First-principles data

At the r²SCAN level, the thallium magnesium zirconium sulfide Tl₂MgZrS₄ (space group C2/c, monoclinic) shows a formation energy ΔEcp relative to the most competing phases of 21 meV atom⁻¹.

According to r2SCAN+rVV10, Ba3Pb5S8 (space group R3m) has a formation energy ΔEcp relative to the most competing phases of 15 meV atom⁻¹.

According to r²SCAN, Hf₂TiCS₂ (space group R3m, rhombohedral) has a formation energy ΔEcp relative to the most competing phases of 17 meV atom⁻¹ and a density of states at the Fermi level of 0.08 per eV per atom.

At the r²SCAN level, the Ra-Pd-Ag compound Ra₂Pd₂Ag (space group Immm, orthorhombic) shows a formation energy ΔEcp relative to the most competing phases of 28 meV atom⁻¹ and a density of states at the Fermi level of 0.36 per eV per atom.

At the r2SCAN+rVV10 level, AcPt4Bi (space group F-43m) shows a formation energy ΔEcp relative to the most competing phases of 116 meV atom⁻¹ and a density of states at the Fermi level of 0.33 per eV per atom.

At the r2SCAN+rVV10 level, BiClF₂ (space group P-3m1, trigonal) shows a formation energy ΔEcp relative to the most competing phases of 73 meV atom⁻¹.

At the r²SCAN level, the sodium lanthanum iodide Na₂LaI₅ (space group C2/m, monoclinic) shows a formation energy ΔEcp relative to the most competing phases of 29 meV atom⁻¹.

According to r²SCAN, Na3TaO4 (space group C2/m) has a formation energy ΔEcp relative to the most competing phases of 40 meV atom⁻¹.

According to r²SCAN, NaPdAg6 (space group Fm-3m) has a formation energy ΔEcp relative to the most competing phases of 41 meV atom⁻¹ and a density of states at the Fermi level of 0.26 per eV per atom.

At the r2SCAN+rVV10 level, the lithium zinc silicide Li₄Zn₅Si₃ (space group P-6m2, hexagonal) shows a formation energy ΔEcp relative to the most competing phases of 78 meV atom⁻¹ and a density of states at the Fermi level of 0.19 per eV per atom.

At the r2SCAN+rVV10 level, lithium orthoniobate (space group C2/m, monoclinic) shows a formation energy ΔEcp relative to the most competing phases of 26 meV atom⁻¹.

At the r²SCAN level, Bi2SiO5 (space group Aem2) shows a formation energy ΔEcp relative to the most competing phases of 29 meV atom⁻¹.

At the r²SCAN level, CaAl2ThO6 (space group Pmc21) shows a formation energy ΔEcp relative to the most competing phases of 34 meV atom⁻¹.

At the r²SCAN level, the La-Zn-Sn compound LaZnSn (space group P-6m2, hexagonal) shows a formation energy ΔEcp relative to the most competing phases of 32 meV atom⁻¹.

At the r²SCAN level, the Ti-Cu-Au compound TiCu₄Au (space group F-43m, cubic) shows a formation energy ΔEcp relative to the most competing phases of 4 meV atom⁻¹ and a density of states at the Fermi level of 0.78 per eV per atom.

According to r²SCAN, RbCu₄TeS₂ (space group P4/mmm, tetragonal) has a formation energy ΔEcp relative to the most competing phases of -10 meV atom⁻¹.

At the r2SCAN+rVV10 level, tetragonal zirconium oxysulfide (space group P4/nmm, tetragonal) shows a formation energy ΔEcp relative to the most competing phases of 8 meV atom⁻¹.

At the r²SCAN level, LiNiAs (space group Pnma) shows a formation energy ΔEcp relative to the most competing phases of -21 meV atom⁻¹ and a density of states at the Fermi level of 0.47 per eV per atom.

According to r²SCAN, KNaSn2I6 (space group R3) has a formation energy ΔEcp relative to the most competing phases of 25 meV atom⁻¹.

At the r²SCAN level, the titanium tantalum sulfide Ti₂TaS₃ (space group P-6m2, hexagonal) shows a formation energy ΔEcp relative to the most competing phases of 97 meV atom⁻¹ and a density of states at the Fermi level of 0.50 per eV per atom.

According to r2SCAN+rVV10, Ni₂SbTe₂ (space group R3m, rhombohedral) has a formation energy ΔEcp relative to the most competing phases of 5 meV atom⁻¹ and a density of states at the Fermi level of 0.46 per eV per atom.

At the r²SCAN level, the gallium sulfide Ga₆S₇ (space group P-3m1, trigonal) shows a formation energy ΔEcp relative to the most competing phases of 29 meV atom⁻¹.

At the r2SCAN+rVV10 level, the Y-Ni-Zn compound YNi₃Zn₂ (space group P6/mmm, hexagonal) shows a formation energy ΔEcp relative to the most competing phases of 15 meV atom⁻¹ and a density of states at the Fermi level of 0.51 per eV per atom.

According to r2SCAN+rVV10, Rb3Ag3As2 (space group R-3m) has a formation energy ΔEcp relative to the most competing phases of -40 meV atom⁻¹.